Simulation summary

SnS (tin(II) sulfide) (Pnma), (010) surface plane, 8.0 Å film
functional: DFT (r2SCAN)
CBM depth below vacuum: 3.9 eV
lab value: SnS (Pnma): electron affinity 3.65 eV (single crystal, 300 K, XPS and IPES)

Ga2NP(11-20) surface (P3m1), 7.0 Å film
functional: DFT (r2SCAN)
CBM depth below vacuum: 4.1 eV

Sn3Ag5Pd3Co (P3m1)
functional: DFT (PBEsol)
theoretical bandgap: 0.0 eV

Cd4Mg4Se3Te5 (Pm)
functional: DFT (r2SCAN)
effective mass of electrons: 0.17 m_0

ZnSiN2 (zinc silicon nitride) (R3m), (11-20) surface plane, 6.2 Å film
functional: PBE0@PBE
valence band maximum below the vacuum level: 7.0 eV

SnGeS2 (Cm), (010) surface, 7.9 Å film
functional: PET-OMAD-S (machine-learned potential)
surface energy γ: 0.2 J m-2

ordered Sr0.25Ca0.75O(010) surface (C2/m), 3.4 Å film
functional: HSE06@PBE
CBM depth below vacuum: 1.3 eV

NaCl-type tin monoselenide(001) surface, 14.9 Å film
functional: hybrid DFT (HSE06)
theoretical bandgap: 0.2 eV
lab value: bulk SnSe (orthorhombic, Pnma): band gap 0.9 eV